Calculated properties

Calculations on a slab model of the orthorhombic Pca21 Hf0.5Zr0.5O2 (101) surface (free-standing, 8 cation layers) (polar c axis, alternating Hf/Zr planes, 3 × (O → NH) per 37 Å² surface cell on each side) with r2SCAN+rVV10 (remark: not checked against measurements; it may have no barrier to the lower form; only metastable) yield a vertical distance from cation layer 2 to cation layer 3, counted from the surface with positive bound charge of 1.891 Å.